Calculated properties

DFT-PBEsol run on C3GaHf4 in P63/mmc, #194, boron at the carbon position (B_C) (site 2 of 2), site fraction 1/18 finished: near-Fermi-level density of states (DOS, window half-width ≈ 0.4 eV) = 0.222 states/eV per atom